Simulation summary

| crystal | symmetry | system | theory | remark | result |
|---|---|---|---|---|---|
| α-cristobalite SiO2 (101) with silanol number αOH = 4.9 nm⁻² (single silanols) | - | surface O atom (bonded to H and Si, and to Al of the adsorbate; donating an H bond to O; 0.1 Å below the adsorbate-free surface's top heavy atom) beside intact adsorbed AlEt2Cl, coverage = 0.61/nm2 | PBEsol ΔSCF on r2SCAN+rVV10 geometries | its lab check passed, but had no case like this | EB(O 1s) (adsorbate-free surface E_vac = 0, calibrated to one experimental line) 539.44 eV; O 1s BE shift from the substrate signal 1.50 eV |
| the gas-phase dissociative ionization e⁻ + BMe2(dmae) → BMe2⁺ + dmae + 2 e⁻ | - | dmae: 2-dimethylaminoethoxo | ωB97M-V//ωB97X-D3(BJ) | not checked against measurements | thermochemical onset at 0 K 11.84 eV |
| cubic CoSi2 | Fm-3m, cubic | vacancy-mediated Zn diffusion, occupying the Si lattice site, associated with a missing Si atom | RPBE on r2SCAN geometries | not checked against measurements; a structure wasn't relaxed in its final electronic state | vacancy–solute binding energy, positive for attraction 0.12 eV |
| 4H-SiC | - | interstitial Ru atom, 4H polytype, charge +1, spin 1/2, about Cs symmetry, nucleus: Si with 4 C at 1.78 to 2.02 Å and 1 Ru at 2.14 Å, 2.14 Å from the atom with the most spin | HSE06 | - | net spin within the atom's Voronoi cell 0.033 electrons; spin-up minus spin-down s occupation in the atom's PAW sphere 0.001 electrons; spin-up minus spin-down p occupation in the atom's PAW sphere 0.018 electrons; integrated d spin density inside the atomic PAW sphere -0.001 electrons |
| amorphous Al2O3 with 7.2 OH per nm² | - | C atom (in a molecule with no bond to the surface; bonded to H, 2 C and Ru; one of 10 alike) of intact adsorbed RuCp2, coverage 0.90 per nm² | PBEsol ΔSCF on r2SCAN+rVV10 geometries | its lab check passed, but had no case like this; one small patch, and a learned potential made the glass; the surface is metastable, as it has a lower form | EB(C 1s) (adsorbate-free surface E_vac = 0, calibrated to one experimental line) 289.48 eV |
| hydroxylated monoclinic HfO2(-111), with 2.3 terminal OH and 2.3 bridging OH per nm² | - | reaction O-Hf(NMe2)3* + O → O-HfO(NMe2)2* + NMe2 (ligand's substitution by a radical; following O-H* + Hf(NMe2)4 → O-Hf(NMe2)3* + HNMe2; the grafted Hf is bonded to two O of the surface), 1.31 nm² cell | rev-vdW-DF2//r2SCAN+rVV10 | not checked against measurements | reaction energy from separated reactants to separated products -1.18 eV |
| amorphous In-Zn-O with In:Zn = 2:1 | - | O atom (bonded to 3 In and 1 Zn; 3.31 Å from the defect) at an O vacancy with one H 3.7 Å away (charge -1; as H on metal; the missing O was bonded to 1 In and 2 Zn; the metals nearest to the vacant site are Zn at 1.7 Å, In at 1.8 Å, Zn at 1.8 Å, Zn at 3.0 Å and In at 3.4 Å) | r2SCAN | not checked against measurements; a learned potential made the glass; it may ionize in a larger cell; metals trap two of the electrons, and in HSE06 such forms are almost never as stable as charge +1; without the cell's charged background, about 0.2 eV higher per unit of positive charge; with the core hole its sign may differ | initial-state O 1s core-level binding energy shift relative to the O average in the defect-free film -0.18 eV; initial-state contribution to the O 1s binding energy shift, referenced to the same atom with no defect present -0.06 eV |
| cubic Rh | Fm-3m, cubic | cleavage through a sheet of Bi on Rh sites in the (111) plane, 1 Bi per 4 primitive in-plane unit cells (planar density 4.0 × 10¹⁴ cm⁻²), electrically neutral cell, fracture plane between layers initially 2.19 Å apart | PBEsol on rescaled r2SCAN geometries | the same calculation in r2SCAN missed its lab check | relaxed ΔW_sep per Bi atom (bulk-to-surface E_seg, negative if embrittling) -2.48 eV; relative change in relaxed W_sep vs. the pure crystal -32.7 % |
| V_O defect in the interface region of a-La2O3 on a-SiO2 | - | a-La2O3 side, 3.1 Å from interface 1, site with 4 La nearest neighbors | HSE06 | one site in one model | net spin magnetic moment in charge state 0 0.00 μ_B; minimum La–La distance across the vacancy (q = 0) 3.88 angstrom; Hirshfeld spin moment of the La atom carrying the most spin, charge state 0 -0.20 μ_B |
| cubic NaCl | Fm-3m, cubic | (110)[1-10] shear loading, all other σij = 0 | r2SCAN | past the first instability in r2SCAN | stiffness of the softest long-wavelength acoustic mode at a shear strain of 14.9% 7.2 GPa; stiffness of the softest long-wavelength acoustic mode at a shear strain of 15.8% 6.9 GPa; stiffness of the softest long-wavelength acoustic mode at a shear strain of 18.4% 4.8 GPa |
| hexagonal VN | P-6m2, hexagonal | interstitial Pt atom | RPBE on r2SCAN geometries | not checked against measurements; it pushes an atom of V off its site | E_sol(Pt) vs. bulk Pt 12.96 eV |
| the aqueous cleavage of the Ge-O bond of Ge(OH)3-OSiH3 (a cluster model of SiGe's oxide) by water | - | 2 further explicit waters, in pure water, associative path | LC-ωPBE-D3(BJ)/SMD//B3LYP-D4 | this method missed its lab check; in ωB97M-V/SMD it lies below a neighboring minimum, so is no barrier from that side | G(TS1) − G(separated reactants) for Ge–O formation at 25 °C 31.9 kJ/mol; relative Gibbs energy of TS2 (2 H transfers, 25 °C, separated reactants = 0) 61.1 kJ/mol; G(TS4) − G(separated reactants) for Ge-O cleavage at 25 °C 50.3 kJ/mol |
| CHCHCHC* dissociation to CCHCHC* + H* at the (111) surface of platinum | - | - | rev-vdW-DF2 | - | r(C···H) of the scissile bond in the transition structure 1.51 angstrom; ν_imag of the transition state (magnitude, slab frozen) 802 cm-1; q_Bader(ads) at the TS -0.30 e; change in forward activation energy on including zero-point energy -0.15 eV |
| isolated Hf adatom at the B-type step (triangular microfacet) on Ir(111) | - | - | transition-state theory on r2SCAN+rVV10 | this method missed its lab check on barriers; the program warned about an electronic state | rate constant k(25 °C) per path for terrace hops 100000 s⁻¹; rate constant k(100 °C) per path for terrace hops 3e+06 s⁻¹; rate constant k(250 °C) per path for terrace hops 1.4e+08 s⁻¹; rate constant k(400 °C) per path for terrace hops 1.2e+09 s⁻¹ |
| clean NiSi(010) (Pnma setting, b the shortest axis) | - | surface Si atom (bonded to 4 Ni and Si, and to C of the adsorbate; 0.1 Å above the adsorbate-free surface's top heavy atom) beside intact adsorbed CF3, coverage = 0.89/nm2 | r2SCAN ΔSCF on r2SCAN+rVV10 geometries | its lab check passed, but had no case like this; the thin slab distorts; the surface is metastable, as it has a lower form; at best metastable, as a reacted form is lower | Si 2p3/2 BE (vs. EF, one-point calibration to experiment) 99.34 eV; Si 2p3/2 BE shift from the substrate signal -0.22 eV; initial-state part of BE(Si 2p3/2) − BE(substrate Si 2p3/2) -0.33 eV; final-state contribution to the Si 2p3/2 core-level shift relative to the substrate peak 0.11 eV |
| the product complex of the gas-phase protolysis Cu(P(CH3)3)Cp + N2H4 → Cu(P(CH3)3)(NH2NH) + CpH | - | singlet | ωB97X-D3(BJ) | - | r(H–C) for the bond made in the reaction 1.10 angstrom; H-C Mayer bond order (bond formed by the reaction) 0.91 |